Relaxed structures from a DFT study of F on C's site next to interstitial F in SiC (P63mc)

They can include metastable forms and reference structures, such as a clean host or a free molecule. Learned potentials proposed many of the starting structures, and made any amorphous part.

A periodic cell (C79F2Si80), relaxed in HSE06:
161
Lattice="-6.1558 10.6622 0 7.6948 -2.6655 -10.0772 -12.3116 -5.3311 0" pbc="T T T"
Si 0 -5.325 -10.07
Si -4.626 -2.674 -10.07
Si -1.531 -2.67 -10.069
Si -6.18 -0.005 -10.047
Si 0.029 -0.005 -10.043
Si -4.626 2.688 -10.047
Si -1.526 2.688 -10.048
C -6.156 -5.337 -8.187
C -3.077 -5.333 -8.188
C -7.693 -2.672 -8.194
C -4.618 -2.666 -8.186
C -1.539 -2.663 -8.185
C 1.537 -2.665 -8.189
C 4.603 -2.661 -8.212
C -9.231 -0.017 -8.21
C -6.163 -0.005 -8.171
C -3.078 -0.001 -8.187
C 0.01 -0.005 -8.167
C 3.08 -0.002 -8.187
C -10.772 2.659 -8.206
C -7.682 2.671 -8.211
C -4.616 2.675 -8.17
C -1.539 2.67 -8.173
C 1.541 2.663 -8.189
C -6.155 5.335 -8.181
C -3.08 5.332 -8.189
C -0.004 5.318 -8.208
Si -4.615 -6.22 -7.571
Si -6.157 -3.558 -7.556
Si -3.078 -3.554 -7.556
Si 0 -3.551 -7.552
Si -7.696 -0.901 -7.557
Si -4.619 -0.89 -7.55
Si -1.538 -0.888 -7.551
Si 4.616 -0.891 -7.559
Si -9.206 1.759 -7.619
Si -6.156 1.778 -7.553
Si -3.078 1.778 -7.55
Si 0.003 1.777 -7.55
Si 3.08 1.774 -7.558
Si -7.692 4.443 -7.559
Si -1.544 4.443 -7.556
Si 1.538 4.441 -7.565
Si -3.081 7.109 -7.56
Si -0.028 7.093 -7.619
Si 1.545 -0.893 -7.547
Si -4.616 4.45 -7.545
C -7.693 -6.224 -5.663
C -9.231 -3.556 -5.665
C -6.152 -3.565 -5.665
C -3.08 -3.558 -5.664
C -10.773 -0.887 -5.666
C -7.687 -0.904 -5.669
C -4.62 -0.89 -5.659
C -1.541 -0.887 -5.661
C 1.542 -0.891 -5.657
C -12.353 1.749 -5.749
C -9.193 1.749 -5.747
C -6.157 1.781 -5.658
C -3.082 1.773 -5.66
C 0 1.777 -5.66
C -7.695 4.442 -5.663
C -4.615 4.447 -5.656
C -1.55 4.432 -5.667
C -6.157 7.11 -5.661
C -3.079 7.11 -5.663
C -10.77 4.411 -5.643
Si -10.774 2.585 -5.355
Si -9.213 -0.017 -5.055
Si -7.701 2.664 -5.05
Si -0.022 5.314 -5.056
Si -1.534 7.991 -5.053
Si -6.157 -5.337 -5.031
Si -7.692 -2.674 -5.038
Si -4.619 -2.67 -5.036
Si -1.539 -2.663 -5.039
Si -6.161 0.002 -5.036
Si -3.082 -0.002 -5.037
Si 0.001 0 -5.038
Si 3.077 -0.001 -5.038
Si -4.617 2.669 -5.037
Si -1.544 2.658 -5.038
Si 1.54 2.662 -5.039
Si -9.228 5.331 -5.03
Si -6.153 5.334 -5.038
Si -3.074 5.335 -5.033
Si -4.616 7.997 -5.036
F -10.783 1.894 -3.776
C -9.237 -5.328 -3.152
C -10.772 -2.675 -3.154
C -7.696 -2.658 -3.151
C -12.35 -0.058 -3.16
C -9.2 -0.044 -3.159
C -3.084 0.001 -3.151
C -0.002 0.005 -3.152
C -1.551 2.648 -3.151
C -13.831 2.662 -3.159
C -7.719 2.672 -3.155
C -4.618 2.671 -3.15
C -6.147 5.34 -3.152
C -12.343 5.396 -3.152
C -7.684 8.025 -3.153
C -4.62 -2.647 -3.149
C -6.16 0.011 -3.148
C -3.074 5.334 -3.146
C -9.19 5.41 -3.149
C -4.616 7.999 -3.15
F -10.752 3.528 -2.554
Si -10.776 -4.445 -2.53
Si -7.714 -4.415 -2.517
Si -12.323 -1.813 -2.518
Si -9.231 -1.797 -2.516
Si -6.16 -1.766 -2.518
Si -3.079 -1.768 -2.523
Si -10.778 0.582 -2.464
Si -13.844 0.884 -2.521
Si -7.703 0.892 -2.52
Si -4.621 0.893 -2.523
Si -1.547 0.881 -2.525
Si -15.386 3.558 -2.522
Si -6.154 3.563 -2.519
Si -3.077 3.553 -2.52
Si -4.609 6.22 -2.524
Si -10.771 6.25 -2.524
Si -7.662 6.262 -2.519
Si -6.15 8.898 -2.525
Si -12.539 3.737 -2.386
Si -9.009 3.748 -2.382
C -10.771 -4.441 -0.634
C -12.315 -1.784 -0.623
C -9.232 -1.777 -0.621
C -6.157 -1.775 -0.623
C -13.849 0.89 -0.624
C -10.774 0.887 -0.634
C -7.696 0.893 -0.622
C -4.622 0.891 -0.631
C -1.542 0.886 -0.631
C -15.395 3.551 -0.628
C -12.355 3.569 -0.562
C -9.184 3.57 -0.558
C -6.147 3.552 -0.623
C -3.073 3.551 -0.625
C -13.851 6.232 -0.624
C -10.771 6.214 -0.622
C -7.686 6.227 -0.626
C -4.614 6.214 -0.632
C -9.236 8.884 -0.629
C -6.155 8.887 -0.632
Si -10.772 -2.667 -0.003
Si -6.156 0.001 -0.002
Si -3.086 0.002 -0.017
Si 0.001 0.002 -0.021
Si -10.771 2.677 0
Si -4.61 2.664 -0.001
Si -1.54 2.659 -0.001
Si -15.384 5.335 -0.015
Si -6.152 5.331 -0.001
Si -3.077 5.327 -0.005
Si -10.774 7.998 -0.002
Si -7.693 7.998 -0.013
Si -4.621 7.988 -0.016

A periodic cell (C79F2Si80, charge +1, net moment 1 μB), relaxed in HSE06:
161
Lattice="-6.1558 10.6622 0 7.6948 -2.6655 -10.0772 -12.3116 -5.3311 0" pbc="T T T"
Si -6.148 -5.327 -10.069
Si 4.609 -2.677 -10.071
F -10.078 2.281 -8.79
C -3.098 -5.368 -8.194
C -6.202 -5.268 -8.186
C -7.703 -2.664 -8.193
C -4.62 -2.662 -8.189
C -1.553 -2.669 -8.192
C 1.5 -2.662 -8.193
C 4.521 -2.662 -8.186
C -9.203 -0.057 -8.201
C -6.142 -0.007 -8.189
C -3.072 0.004 -8.189
C -0.008 0.004 -8.192
C 3.057 0.011 -8.189
C -7.615 2.666 -8.198
C -4.589 2.665 -8.19
C -1.529 2.673 -8.191
C 1.533 2.677 -8.189
C -6.165 5.33 -8.187
C -3.089 5.33 -8.189
C 0.015 5.373 -8.193
Si -3.087 -3.551 -7.558
Si -0.021 -3.556 -7.56
Si -6.175 -3.513 -7.552
Si -7.669 -0.914 -7.555
Si -4.604 -0.887 -7.559
Si -1.542 -0.888 -7.561
Si 1.523 -0.885 -7.562
Si 4.581 -0.871 -7.555
Si -6.101 1.768 -7.554
Si -3.061 1.778 -7.556
Si 0.001 1.779 -7.561
Si 3.069 1.786 -7.559
F -11.526 3.08 -7.605
Si -7.692 4.433 -7.55
Si -4.622 4.437 -7.558
Si -1.548 4.443 -7.556
Si 1.543 4.451 -7.554
Si -3.146 7.103 -7.557
Si -8.965 1.627 -7.533
Si -4.679 -5.938 -7.42
Si -0.287 7.025 -7.417
C -7.69 -6.224 -5.662
C -9.234 -3.551 -5.666
C -3.082 -3.553 -5.667
C -6.164 -3.542 -5.657
C -10.779 -0.881 -5.666
C -7.695 -0.886 -5.662
C -4.615 -0.887 -5.662
C -1.54 -0.888 -5.667
C 1.538 -0.89 -5.668
C -9.243 1.784 -5.702
C -6.151 1.777 -5.662
C -3.076 1.775 -5.661
C 0 1.778 -5.667
C -7.7 4.445 -5.66
C -4.62 4.439 -5.663
C -1.542 4.434 -5.661
C -6.164 7.106 -5.668
C -3.092 7.103 -5.664
C -12.356 1.746 -5.598
C -10.769 4.488 -5.602
Si -1.545 -2.665 -5.052
Si -0.001 0 -5.053
Si 3.079 -0.001 -5.052
Si 1.538 2.671 -5.053
Si -4.624 7.993 -5.05
Si -6.175 -5.308 -5.006
Si -7.701 -2.659 -5.032
Si -4.62 -2.661 -5.036
Si -9.238 -0.007 -5.039
Si -6.153 0 -5.036
Si -3.077 -0.001 -5.04
Si -10.788 2.672 -5.042
Si -7.686 2.673 -5.038
Si -4.613 2.665 -5.035
Si -1.54 2.657 -5.039
Si -6.156 5.332 -5.041
Si -3.083 5.326 -5.039
Si -0.012 5.304 -5.004
Si -9.217 5.351 -5.006
Si -1.573 8 -5.006
C -9.219 -5.335 -3.169
C -10.771 -2.652 -3.171
C -9.235 0.006 -3.155
C 0.008 -0.005 -3.155
C -10.773 2.664 -3.157
C -7.698 2.665 -3.155
C -6.156 5.329 -3.152
C -3.074 5.323 -3.152
C -7.706 7.988 -3.17
C -4.608 7.985 -3.168
C -7.697 -2.662 -3.146
C -4.618 -2.665 -3.148
C -12.313 -0.011 -3.13
C -6.155 0 -3.149
C -3.076 -0.001 -3.146
C -13.858 2.666 -3.132
C -4.616 2.664 -3.148
C -1.536 2.659 -3.145
C -12.313 5.335 -3.134
C -9.226 5.335 -3.132
Si -10.74 -4.425 -2.581
Si -6.156 8.849 -2.579
Si -7.691 -4.437 -2.517
Si -12.31 -1.784 -2.513
Si -9.234 -1.772 -2.521
Si -6.156 -1.775 -2.517
Si -3.08 -1.779 -2.523
Si -13.854 0.883 -2.512
Si -10.773 0.888 -2.516
Si -7.694 0.89 -2.521
Si -4.618 0.889 -2.517
Si -1.541 0.886 -2.53
Si -3.078 3.549 -2.517
Si -15.394 3.555 -2.521
Si -12.313 3.555 -2.515
Si -9.233 3.554 -2.517
Si -6.156 3.553 -2.52
Si -10.769 6.223 -2.512
Si -7.689 6.22 -2.514
Si -4.613 6.208 -2.529
C -10.72 -4.424 -0.704
C -6.147 8.832 -0.7
C -12.309 -1.783 -0.62
C -9.237 -1.777 -0.623
C -6.157 -1.776 -0.623
C -13.85 0.884 -0.622
C -10.772 0.89 -0.625
C -7.697 0.89 -0.628
C -4.612 0.887 -0.623
C -1.509 0.867 -0.589
C -3.072 3.541 -0.624
C -15.388 3.553 -0.625
C -12.307 3.553 -0.624
C -9.233 3.555 -0.625
C -6.157 3.554 -0.626
C -13.832 6.223 -0.628
C -10.766 6.221 -0.623
C -7.69 6.225 -0.618
C -4.609 6.2 -0.636
C -9.234 8.884 -0.626
Si 0.08 -0.045 -0.326
Si -10.774 -2.671 -0.016
Si -7.696 -2.665 0.001
Si -12.309 0.001 -0.001
Si -9.236 0.001 -0.003
Si -6.161 0.001 -0.003
Si -13.843 2.661 0
Si -10.769 2.666 0.001
Si -7.696 2.666 -0.003
Si -4.618 2.664 -0.001
Si -15.354 5.334 -0.021
Si -12.298 5.33 -0.001
Si -9.229 5.333 -0.003
Si -6.154 5.331 -0.001
Si -3.073 5.32 -0.004
Si -10.777 7.995 -0.001
Si -7.694 8.003 -0.016
Si -4.603 7.964 -0.024

A periodic cell (C79F2Si80, charge +2), relaxed in HSE06:
161
Lattice="-6.1558 10.6622 0 7.6948 -2.6655 -10.0772 -12.3116 -5.3311 0" pbc="T T T"
Si -6.144 -5.321 -10.07
Si 4.605 -2.683 -10.071
F -10.06 2.271 -8.769
C -3.116 -5.396 -8.191
C -6.205 -5.264 -8.18
C -7.705 -2.667 -8.196
C -4.619 -2.665 -8.187
C -1.556 -2.678 -8.193
C 1.497 -2.66 -8.193
C 4.519 -2.657 -8.182
C -9.191 -0.064 -8.203
C -6.138 -0.008 -8.188
C -3.068 0.005 -8.189
C -0.009 0.003 -8.191
C 3.054 0.012 -8.189
C -7.602 2.659 -8.2
C -4.582 2.666 -8.192
C -1.521 2.68 -8.192
C 1.533 2.682 -8.19
C -6.169 5.325 -8.189
C -3.086 5.334 -8.186
C 0.028 5.399 -8.19
Si -0.022 -3.56 -7.559
Si -3.087 -3.549 -7.554
Si -7.659 -0.925 -7.554
Si -4.599 -0.886 -7.554
Si -1.542 -0.89 -7.558
Si 1.519 -0.885 -7.559
Si -8.961 1.625 -7.564
Si -6.082 1.766 -7.553
Si -3.056 1.781 -7.555
Si 0.003 1.779 -7.558
Si 3.066 1.787 -7.557
F -11.517 3.085 -7.618
Si -4.621 4.437 -7.555
Si -1.551 4.442 -7.551
Si -3.157 7.106 -7.554
Si -6.181 -3.503 -7.55
Si 4.571 -0.864 -7.542
Si -7.689 4.427 -7.541
Si 1.548 4.451 -7.545
Si -4.7 -5.949 -7.414
Si -0.29 7.044 -7.412
C -7.694 -6.22 -5.655
C -3.085 -3.554 -5.666
C -9.235 -3.549 -5.665
C -6.165 -3.539 -5.656
C -10.78 -0.88 -5.662
C -7.694 -0.882 -5.664
C -4.613 -0.886 -5.659
C -1.539 -0.889 -5.663
C 1.537 -0.889 -5.664
C -9.253 1.791 -5.731
C -6.151 1.776 -5.663
C -3.075 1.776 -5.661
C 0 1.777 -5.663
C -7.701 4.446 -5.657
C -4.621 4.439 -5.662
C -1.542 4.437 -5.659
C -6.165 7.105 -5.667
C -3.093 7.104 -5.663
C -12.359 1.752 -5.6
C -10.774 4.492 -5.602
Si -1.545 -2.666 -5.051
Si -6.181 -5.303 -5
Si -7.703 -2.657 -5.031
Si -4.62 -2.658 -5.033
Si -9.241 -0.005 -5.045
Si -6.15 0.001 -5.033
Si -3.075 0.001 -5.037
Si -0.001 0 -5.047
Si 3.075 0.003 -5.048
Si -10.79 2.675 -5.046
Si -7.687 2.676 -5.044
Si -4.613 2.665 -5.034
Si -1.54 2.657 -5.036
Si 1.537 2.67 -5.05
Si -6.155 5.332 -5.038
Si -3.085 5.326 -5.036
Si -0.012 5.305 -5.002
Si -9.216 5.353 -5.001
Si -4.626 7.993 -5.049
Si -1.578 8.004 -5.001
C -9.217 -5.335 -3.167
C -10.77 -2.651 -3.169
C -9.234 0.01 -3.16
C -10.771 2.665 -3.166
C -7.7 2.662 -3.161
C -6.156 5.328 -3.151
C -3.073 5.322 -3.15
C -7.705 7.988 -3.168
C -4.606 7.982 -3.167
C -7.696 -2.66 -3.146
C -4.617 -2.664 -3.147
C -12.312 -0.009 -3.131
C -6.154 0.001 -3.147
C -3.074 0 -3.141
C 0.011 -0.006 -3.141
C -13.856 2.665 -3.132
C -4.616 2.663 -3.148
C -1.535 2.659 -3.14
C -12.312 5.337 -3.132
C -9.227 5.335 -3.131
Si -10.734 -4.423 -2.581
Si -6.154 8.842 -2.58
Si -7.688 -4.435 -2.518
Si -12.31 -1.782 -2.515
Si -9.232 -1.77 -2.524
Si -6.155 -1.774 -2.516
Si -3.079 -1.779 -2.523
Si -13.853 0.882 -2.511
Si -10.772 0.889 -2.519
Si -7.693 0.89 -2.522
Si -4.618 0.889 -2.516
Si -1.54 0.886 -2.528
Si -3.078 3.547 -2.517
Si -15.391 3.554 -2.523
Si -12.311 3.555 -2.517
Si -9.232 3.554 -2.519
Si -6.157 3.552 -2.523
Si -10.768 6.225 -2.511
Si -7.688 6.22 -2.513
Si -4.612 6.205 -2.53
C -10.712 -4.426 -0.699
C -6.14 8.826 -0.696
C -12.308 -1.781 -0.62
C -9.238 -1.779 -0.622
C -6.156 -1.776 -0.621
C -13.848 0.882 -0.62
C -10.771 0.891 -0.626
C -7.697 0.889 -0.629
C -4.61 0.888 -0.621
C -1.502 0.864 -0.572
C -15.381 3.549 -0.627
C -3.071 3.537 -0.622
C -12.303 3.552 -0.625
C -9.231 3.556 -0.627
C -6.158 3.553 -0.627
C -13.828 6.223 -0.629
C -10.762 6.223 -0.622
C -7.687 6.229 -0.617
C -4.607 6.197 -0.637
C -9.233 8.884 -0.625
Si 0.09 -0.051 -0.348
Si -10.778 -2.67 -0.021
Si -7.694 -2.664 -0.001
Si -12.307 0.003 -0.002
Si -9.235 0.001 -0.006
Si -6.162 0.001 -0.004
Si -13.836 2.658 -0.002
Si -10.766 2.667 0
Si -7.697 2.665 -0.004
Si -4.622 2.665 -0.002
Si -15.341 5.326 -0.027
Si -12.293 5.33 -0.004
Si -9.226 5.334 -0.005
Si -6.154 5.329 -0.003
Si -3.071 5.318 -0.007
Si -10.777 7.995 -0.001
Si -7.697 8.007 -0.02
Si -4.589 7.958 -0.031

A periodic cell (C79F2Si80, charge +2), relaxed in HSE06:
161
Lattice="-6.1558 10.6622 0 7.6948 -2.6655 -10.0772 -12.3116 -5.3311 0" pbc="T T T"
Si -6.144 -5.321 -10.071
Si 4.605 -2.683 -10.073
F -10.061 2.271 -8.77
C -3.116 -5.396 -8.192
C -6.205 -5.264 -8.182
C -7.705 -2.667 -8.197
C -4.62 -2.665 -8.188
C -1.557 -2.678 -8.194
C 1.496 -2.661 -8.194
C 4.518 -2.658 -8.183
C -9.192 -0.064 -8.204
C -6.138 -0.009 -8.189
C -3.069 0.005 -8.19
C -0.01 0.002 -8.193
C 3.054 0.012 -8.19
C -7.603 2.658 -8.201
C -4.582 2.666 -8.194
C -1.522 2.679 -8.193
C 1.533 2.682 -8.191
C -6.17 5.325 -8.19
C -3.087 5.334 -8.187
C 0.027 5.398 -8.191
Si -0.023 -3.56 -7.56
Si -6.182 -3.503 -7.551
Si -3.088 -3.549 -7.555
Si -7.66 -0.926 -7.556
Si -4.599 -0.886 -7.555
Si -1.543 -0.89 -7.559
Si 1.518 -0.885 -7.56
Si -8.961 1.624 -7.565
Si -6.082 1.766 -7.555
Si -3.056 1.78 -7.556
Si 0.002 1.779 -7.56
Si 3.066 1.787 -7.558
F -11.517 3.084 -7.62
Si -4.622 4.437 -7.556
Si -1.551 4.442 -7.552
Si -3.158 7.106 -7.556
Si 4.571 -0.865 -7.544
Si -7.689 4.427 -7.542
Si 1.548 4.45 -7.546
Si -4.7 -5.949 -7.415
Si -0.29 7.043 -7.414
C -7.694 -6.221 -5.656
C -3.085 -3.554 -5.667
C -9.235 -3.549 -5.667
C -6.165 -3.539 -5.658
C -10.781 -0.88 -5.664
C -7.695 -0.882 -5.665
C -4.614 -0.886 -5.66
C -1.539 -0.889 -5.664
C 1.536 -0.89 -5.665
C -9.253 1.791 -5.733
C -6.152 1.776 -5.664
C -3.076 1.776 -5.662
C 0 1.777 -5.664
C -7.702 4.446 -5.658
C -4.621 4.439 -5.664
C -1.543 4.437 -5.66
C -6.165 7.105 -5.668
C -3.093 7.103 -5.664
C -12.359 1.752 -5.601
C -10.775 4.492 -5.603
Si -1.545 -2.666 -5.052
Si 1.537 2.669 -5.051
Si -4.626 7.992 -5.05
Si -6.182 -5.303 -5.001
Si -7.703 -2.657 -5.032
Si -4.62 -2.658 -5.034
Si -9.241 -0.006 -5.046
Si -6.151 0 -5.034
Si -3.075 0.001 -5.038
Si -0.002 0 -5.048
Si 3.075 0.003 -5.05
Si -10.791 2.675 -5.047
Si -7.687 2.675 -5.046
Si -4.613 2.665 -5.035
Si -1.54 2.657 -5.038
Si -6.155 5.332 -5.039
Si -3.086 5.325 -5.037
Si -0.013 5.304 -5.003
Si -9.217 5.352 -5.003
Si -1.579 8.004 -5.002
C -9.217 -5.335 -3.168
C -10.77 -2.651 -3.17
C -9.234 0.01 -3.162
C -10.772 2.665 -3.167
C -7.701 2.662 -3.163
C -6.157 5.328 -3.153
C -3.073 5.322 -3.151
C -7.706 7.988 -3.169
C -4.607 7.982 -3.168
C -7.696 -2.66 -3.148
C -4.618 -2.664 -3.148
C -12.313 -0.009 -3.132
C -6.154 0.001 -3.149
C -3.074 0 -3.142
C 0.01 -0.006 -3.142
C -13.857 2.665 -3.133
C -4.616 2.663 -3.149
C -1.536 2.659 -3.142
C -12.312 5.337 -3.134
C -9.227 5.335 -3.132
Si -10.735 -4.423 -2.583
Si -6.154 8.842 -2.582
Si -7.689 -4.435 -2.519
Si -12.31 -1.783 -2.516
Si -9.233 -1.77 -2.525
Si -6.156 -1.774 -2.517
Si -3.08 -1.779 -2.525
Si -13.854 0.882 -2.513
Si -10.773 0.889 -2.52
Si -7.694 0.89 -2.524
Si -4.618 0.889 -2.517
Si -1.541 0.886 -2.529
Si -3.079 3.547 -2.518
Si -15.392 3.553 -2.524
Si -12.312 3.555 -2.518
Si -9.232 3.554 -2.521
Si -6.157 3.552 -2.524
Si -10.768 6.225 -2.512
Si -7.689 6.219 -2.515
Si -4.613 6.205 -2.531
C -10.712 -4.426 -0.7
C -6.141 8.826 -0.697
C -12.309 -1.781 -0.622
C -9.239 -1.779 -0.624
C -6.157 -1.776 -0.623
C -13.848 0.882 -0.622
C -10.771 0.89 -0.628
C -7.698 0.889 -0.63
C -4.611 0.887 -0.622
C -1.503 0.864 -0.573
C -15.382 3.549 -0.628
C -3.071 3.536 -0.623
C -12.304 3.552 -0.627
C -9.232 3.556 -0.629
C -6.159 3.552 -0.629
C -13.829 6.223 -0.63
C -10.763 6.223 -0.623
C -7.688 6.229 -0.618
C -4.608 6.196 -0.638
C -9.234 8.884 -0.627
Si 0.089 -0.051 -0.35
Si -10.778 -2.67 -0.022
Si -7.694 -2.665 -0.003
Si -12.307 0.003 -0.003
Si -9.236 0 -0.007
Si -6.163 0.001 -0.005
Si -13.837 2.658 -0.003
Si -10.766 2.667 -0.002
Si -7.697 2.665 -0.005
Si -4.622 2.665 -0.003
Si -15.342 5.326 -0.029
Si -12.293 5.329 -0.005
Si -9.227 5.334 -0.006
Si -6.155 5.328 -0.004
Si -3.071 5.318 -0.008
Si -10.777 7.995 -0.002
Si -7.698 8.006 -0.021
Si -4.59 7.958 -0.032

A periodic cell (C79F2Si80), relaxed in HSE06:
161
Lattice="-6.1558 10.6622 0 7.6948 -2.6655 -10.0772 -12.3116 -5.3311 0" pbc="T T T"
Si -6.151 -5.334 -10.068
Si -0.003 -5.332 -10.074
Si 4.613 -2.672 -10.07
Si -3.077 0 -10.075
Si -4.607 2.665 -10.075
Si 1.542 2.669 -10.076
F -10.097 2.29 -8.813
C -6.197 -5.271 -8.19
C -3.085 -5.349 -8.197
C -7.7 -2.662 -8.191
C -4.619 -2.66 -8.191
C -1.551 -2.663 -8.191
C 1.504 -2.663 -8.194
C 4.524 -2.666 -8.19
C -9.211 -0.052 -8.201
C -6.144 -0.006 -8.191
C -3.073 0.004 -8.188
C -0.005 0.004 -8.193
C 3.06 0.01 -8.19
C -7.623 2.671 -8.198
C -4.594 2.663 -8.188
C -1.533 2.668 -8.191
C 1.535 2.674 -8.188
C -6.162 5.333 -8.186
C -3.09 5.327 -8.192
C 0.007 5.356 -8.196
Si -3.088 -3.554 -7.562
Si -0.02 -3.554 -7.562
Si -6.169 -3.522 -7.554
Si -7.677 -0.901 -7.556
Si -4.608 -0.887 -7.564
Si -1.541 -0.886 -7.565
Si 1.527 -0.886 -7.566
Si 4.59 -0.876 -7.568
Si -6.118 1.767 -7.554
Si -3.065 1.777 -7.558
Si 0.002 1.78 -7.564
Si 3.073 1.785 -7.561
F -11.534 3.076 -7.595
Si -7.695 4.436 -7.56
Si -4.622 4.437 -7.56
Si -1.545 4.445 -7.56
Si 1.541 4.453 -7.564
Si -3.134 7.1 -7.56
Si -8.963 1.627 -7.504
Si -4.662 -5.932 -7.426
Si -0.283 7.011 -7.421
C -7.686 -6.227 -5.668
C -9.232 -3.553 -5.667
C -3.079 -3.552 -5.669
C -6.162 -3.545 -5.658
C -10.775 -0.881 -5.669
C -7.694 -0.889 -5.661
C -4.616 -0.889 -5.666
C -1.539 -0.888 -5.671
C 1.54 -0.891 -5.672
C -9.232 1.778 -5.674
C -6.148 1.777 -5.661
C -3.076 1.773 -5.662
C 0.002 1.779 -5.671
C -7.698 4.443 -5.663
C -4.618 4.439 -5.665
C -1.541 4.432 -5.664
C -6.163 7.106 -5.668
C -3.09 7.103 -5.666
C -12.352 1.742 -5.597
C -10.763 4.485 -5.603
Si -1.545 -2.665 -5.054
Si 0 0.001 -5.06
Si 3.084 -0.004 -5.057
Si 1.54 2.672 -5.056
Si -4.621 7.992 -5.052
Si -6.168 -5.313 -5.012
Si -7.699 -2.662 -5.033
Si -4.618 -2.664 -5.04
Si -9.233 -0.008 -5.034
Si -6.155 0 -5.039
Si -3.077 -0.003 -5.044
Si -10.784 2.669 -5.04
Si -7.683 2.67 -5.032
Si -4.612 2.664 -5.036
Si -1.538 2.657 -5.042
Si -9.217 5.349 -5.01
Si -6.156 5.33 -5.043
Si -3.08 5.326 -5.043
Si -0.01 5.303 -5.007
Si -1.567 7.996 -5.01
C -9.219 -5.336 -3.173
C -10.77 -2.652 -3.174
C -6.155 0 -3.151
C -3.077 -0.003 -3.151
C 0.006 -0.004 -3.168
C -6.155 5.33 -3.154
C -3.074 5.324 -3.155
C -7.706 7.989 -3.172
C -4.608 7.986 -3.17
C -7.697 -2.664 -3.145
C -4.618 -2.665 -3.15
C -12.312 -0.012 -3.131
C -9.235 0.002 -3.149
C -13.858 2.667 -3.133
C -10.773 2.664 -3.15
C -7.694 2.668 -3.148
C -4.614 2.665 -3.148
C -1.535 2.66 -3.149
C -12.314 5.334 -3.136
C -9.225 5.334 -3.133
Si -10.744 -4.427 -2.582
Si -6.157 8.853 -2.579
Si -7.691 -4.439 -2.516
Si -12.309 -1.785 -2.512
Si -9.234 -1.774 -2.518
Si -6.156 -1.776 -2.517
Si -3.079 -1.779 -2.522
Si -13.853 0.883 -2.513
Si -10.773 0.887 -2.513
Si -7.694 0.889 -2.52
Si -4.617 0.888 -2.518
Si -1.54 0.885 -2.533
Si -3.076 3.55 -2.517
Si -15.394 3.556 -2.518
Si -12.313 3.555 -2.513
Si -9.232 3.554 -2.514
Si -6.153 3.555 -2.516
Si -10.77 6.222 -2.514
Si -7.689 6.22 -2.514
Si -4.612 6.21 -2.528
C -10.726 -4.421 -0.712
C -6.152 8.837 -0.708
C -12.31 -1.784 -0.62
C -9.235 -1.775 -0.623
C -6.157 -1.776 -0.624
C -13.852 0.885 -0.623
C -10.773 0.889 -0.623
C -7.696 0.89 -0.628
C -4.613 0.887 -0.626
C -1.514 0.87 -0.605
C -3.071 3.545 -0.626
C -15.393 3.556 -0.623
C -12.31 3.554 -0.622
C -9.234 3.555 -0.623
C -6.154 3.555 -0.624
C -13.835 6.223 -0.627
C -10.767 6.22 -0.624
C -7.691 6.223 -0.62
C -4.609 6.203 -0.636
C -9.233 8.884 -0.627
Si 0.071 -0.039 -0.316
Si -10.77 -2.674 -0.012
Si -12.311 0.001 0
Si -9.236 0.002 -0.001
Si -6.16 0 -0.003
Si -13.848 2.663 0.001
Si -7.694 2.667 -0.003
Si -4.614 2.664 0
Si -15.364 5.342 -0.015
Si -9.23 5.333 -0.001
Si -3.073 5.323 -0.001
Si -10.776 7.995 -0.001
Si -7.689 8.002 -0.013
Si -4.614 7.969 -0.018
